Simulation summary

Q: What does r2SCAN meta-GGA give for the recoil ejection of Cl from the surface of dimerized Si₀.₅Ge₀.₅(100) (2×1) with one Cl adsorbed on every dimer atom (kick 50° from the outward normal at a random open azimuth to the Cl atom, which has 1 Cl-Ge bond to the surface and is outermost, 1.22 nm² cell at 0 K)?
A: The initial length of the Cl–Ge bond to the surface is 2.17 angstrom and the atoms-in-molecules (AIM) charge on the kicked Cl before the impulse is -0.51 e.